compound  system  method  remark  result
adsorbed CH₃C(CH₂)(CH₃)N on tetragonal MoSi₂(112) (Si termination, Si precoverage 16.9 nm⁻²)  supercell area of 1.24 nm²  rev-vdW-DF2  the surface itself rearranges; the layer rearranges into a lower form than its reference  shortest adsorbate-to-substrate C–Si bond distance 1.95 Å; shortest adsorbate-to-substrate N–Si bond distance 1.76 Å; longest C-C bond length in the adsorbate 1.57 Å; intra-adsorbate C–N bond length 1.51 Å
amorphous SiO₂ with 4.1 OH/nm²  reaction [C2H5O]* + MoF6 → F* + [C2H5O]MoF5 at a full inhibitor layer of ethanol (bound by EtOH + OH* → C2H5O* + H2O; 3.4 per nm²), supercell area 1.45 nm², p_gas = 10 Pa  transition-state theory on r2SCAN+rVV10  not checked against measurements; one patch of a glass that a learned potential made; the slab has a lower form; with estimated vibrations  log₁₀ of the net reaction rate per surface site (s⁻¹) at 250 °C, side reactions ignored -4.7; log₁₀ of the net reaction rate per surface site (s⁻¹) at 400 °C, side reactions ignored -3.7; log₁₀ of the net reaction rate per surface site (s⁻¹) at 550 °C, side reactions ignored -3.0